Simulation summary

Calculations on CsK(ClO$_4$)$_2$ (space group No. 166) with r2SCAN meta-GGA yield a phonon cut-off frequency ν$_{max}$ of 1178 cm⁻¹, a highest zone-centre LO frequency of 1178 cm⁻¹, a ⟨ω$_{ph}$⟩ of 437 cm⁻¹, a Debye temperature from the mean phonon frequency of 839 K, a width of the largest phonon bandgap of 310 cm⁻¹ and a zero-point energy of 81.3 meV atom⁻¹. Calculations on tau-MnAl (space group P4/mmm) with r2SCAN meta-GGA yield a phonon cut-off frequency ν$_{max}$ of 361 cm⁻¹, a ⟨ω$_{ph}$⟩ of 241 cm⁻¹, a Debye temperature from the mean phonon frequency of 462 K, a width of the largest phonon bandgap of 0 cm⁻¹, a zero-point energy of 44.8 meV atom⁻¹ and a gravimetric heat capacity at constant volume (298 K) of 0.541 kJ/(kg K). With r2SCAN meta-GGA, we obtain for AgAlS2 (space group R-3m) a phonon cut-off frequency ν$_{max}$ of 497 cm⁻¹, a highest zone-centre LO frequency of 497 cm⁻¹, a ⟨ω$_{ph}$⟩ of 234 cm⁻¹, a Debye temperature from the mean phonon frequency of 449 K, a width of the largest phonon bandgap of 0 cm⁻¹ and a zero-point energy of 43.5 meV atom⁻¹. With r2SCAN meta-GGA, we obtain for Ag$_3$AuF$_8$ (space group No. 21) (remark: has imaginary modes; may be too low, without LO-TO splitting) a phonon cut-off frequency ν$_{max}$ of 599 cm⁻¹. Calculations on rock-salt gallium(III) nitride (space group No. 225) with r2SCAN meta-GGA yield a phonon cut-off frequency ν$_{max}$ of 674 cm⁻¹, a highest zone-centre LO frequency of 673 cm⁻¹, a ⟨ω$_{ph}$⟩ of 334 cm⁻¹, a Debye temperature from the mean phonon frequency of 640 K, a width of the largest phonon bandgap of 0 cm⁻¹ and a zero-point energy of 62.1 meV atom⁻¹. Experimentally, GaN (P63mc) has a Debye temperature of 600 K (298 K). Experimentally, GaN (wurtzite, P63mc) has a zone-centre LO phonon of 92.5 meV (E1 (LO perpendicular)). Calculations on half-Heusler HfIrSb with r2SCAN meta-GGA yield a phonon cut-off frequency ν$_{max}$ of 207 cm⁻¹, a highest zone-centre LO frequency of 204 cm⁻¹, a ⟨ω$_{ph}$⟩ of 144 cm⁻¹, a Debye temperature from the mean phonon frequency of 277 K, a width of the largest phonon bandgap of 0 cm⁻¹ and a zero-point energy of 26.8 meV atom⁻¹. With r2SCAN meta-GGA, we obtain for SrMnPF (space group No. 129) a phonon cut-off frequency ν$_{max}$ of 383 cm⁻¹, a highest zone-centre LO frequency of 378 cm⁻¹, a ⟨ω$_{ph}$⟩ of 206 cm⁻¹, a Debye temperature from the mean phonon frequency of 395 K, a width of the largest phonon bandgap of 11 cm⁻¹ and a zero-point energy of 38.3 meV atom⁻¹. With r2SCAN meta-GGA, we obtain for Cu$_2$MnSiS$_4$ (space group No. 121) a phonon cut-off frequency ν$_{max}$ of 526 cm⁻¹, a highest zone-centre LO frequency of 524 cm⁻¹, a ⟨ω$_{ph}$⟩ of 235 cm⁻¹, a Debye temperature from the mean phonon frequency of 452 K, a width of the largest phonon bandgap of 98 cm⁻¹ and a zero-point energy of 43.8 meV atom⁻¹. Calculations on Sr2YFeO5 (space group Cmc21) with r2SCAN+U yield a phonon cut-off frequency ν$_{max}$ of 679 cm⁻¹, a highest zone-centre LO frequency of 674 cm⁻¹, a ⟨ω$_{ph}$⟩ of 291 cm⁻¹, a Debye temperature from the mean phonon frequency of 558 K, a width of the largest phonon bandgap of 18 cm⁻¹ and a zero-point energy of 54.1 meV atom⁻¹. With r2SCAN meta-GGA, we obtain for Cs$_2$H$_6$TeO$_6$Cl$_2$ (space group No. 14) a phonon cut-off frequency ν$_{max}$ of 3487 cm⁻¹, a highest zone-centre LO frequency of 3487 cm⁻¹, a ⟨ω$_{ph}$⟩ of 758 cm⁻¹, a Debye temperature from the mean phonon frequency of 1454 K, a width of the largest phonon bandgap of 2164 cm⁻¹ and a zero-point energy of 140.9 meV atom⁻¹. Calculations on Ca3(BO3)P (space group P63/mmc) with r2SCAN meta-GGA yield a phonon cut-off frequency ν$_{max}$ of 1373 cm⁻¹, a highest zone-centre LO frequency of 1353 cm⁻¹, a ⟨ω$_{ph}$⟩ of 391 cm⁻¹, a Debye temperature from the mean phonon frequency of 750 K, a width of the largest phonon bandgap of 299 cm⁻¹ and a zero-point energy of 72.7 meV atom⁻¹. Calculations on SrAg$_6$O$_4$ (space group No. 52) with r2SCAN meta-GGA yield a phonon cut-off frequency ν$_{max}$ of 536 cm⁻¹, a ⟨ω$_{ph}$⟩ of 201 cm⁻¹, a Debye temperature from the mean phonon frequency of 386 K, a width of the largest phonon bandgap of 73 cm⁻¹, a zero-point energy of 37.4 meV atom⁻¹ and a gravimetric heat capacity at constant volume (298 K) of 0.307 kJ/(kg K). With r2SCAN meta-GGA, we obtain for Hf$_3$BN$_2$ (space group No. 71) a phonon cut-off frequency ν$_{max}$ of 697 cm⁻¹, a ⟨ω$_{ph}$⟩ of 336 cm⁻¹, a Debye temperature from the mean phonon frequency of 645 K, a width of the largest phonon bandgap of 194 cm⁻¹, a zero-point energy of 62.6 meV atom⁻¹ and a gravimetric heat capacity at constant volume (298 K) of 0.203 kJ/(kg K). Calculations on FeVSe2 (space group P-4m2) with r2SCAN+rVV10 yield a phonon cut-off frequency ν$_{max}$ of 343 cm⁻¹, a ⟨ω$_{ph}$⟩ of 183 cm⁻¹, a Debye temperature from the mean phonon frequency of 351 K, a width of the largest phonon bandgap of 41 cm⁻¹, a zero-point energy of 34.0 meV atom⁻¹ and a gravimetric heat capacity at constant volume (298 K) of 0.349 kJ/(kg K). With r2SCAN+U, we obtain for Cr$_2$SnTeO$_8$ (space group No. 65) a phonon cut-off frequency ν$_{max}$ of 801 cm⁻¹, a ⟨ω$_{ph}$⟩ of 417 cm⁻¹, a Debye temperature from the mean phonon frequency of 800 K, a width of the largest phonon bandgap of 53 cm⁻¹, a zero-point energy of 77.5 meV atom⁻¹ and a gravimetric heat capacity at constant volume (298 K) of 0.444 kJ/(kg K). Calculations on Ba$_6$ZrO$_8$ (space group No. 225) with r2SCAN meta-GGA yield a phonon cut-off frequency ν$_{max}$ of 544 cm⁻¹, a ⟨ω$_{ph}$⟩ of 211 cm⁻¹, a Debye temperature from the mean phonon frequency of 404 K, a width of the largest phonon bandgap of 70 cm⁻¹, a zero-point energy of 39.2 meV atom⁻¹ and a gravimetric heat capacity at constant volume (298 K) of 0.322 kJ/(kg K).